Calculated properties

GGA-PBE predicts that CsBaSbSe4 [P21/m, monoclinic] has a net moment of 0.00 μB/atom.

evGW0 gives Be3VN3 [P-6m2, hexagonal] a computed band gap of 1.42 eV.

HSE06 predicts that Li4Sr3Si2N6 [C2/m] has a computed least direct gap of 3.34 eV.

HSE06 gives ZnO a net moment of 0.00 μB/atom. Experiment gives ZnO (P63mc) a saturation moment per atom of 0.0045 μB (298 K, defect-induced magnetism, 480 nm thick film, maximum versus thickness; bulk is diamagnetic, SQUID magnetometry).

r²SCAN gives TiMo2B2 [P4/mbm, tetragonal] an energy of formation of -0.68 eV/atom.

r²SCAN+rVV10 predicts that CrBrCl2 [C2/m] has a density of 3.57 g/cm³, an energy above competing phases of 1 meV/atom and a cohesive energy of 3.38 eV/atom.

HSE06 gives Sr3AlN3 [P63/m] a net moment of 0.00 μB/atom.

r²SCAN gives NiPdAs [P-62m, hexagonal] a volume of 13.8 Å³/atom.